Formula, Symmetry, Theory, Theoretical VBM–CBM gap [eV]
NaPdPS4, I4/mcm, HSE06, 2.18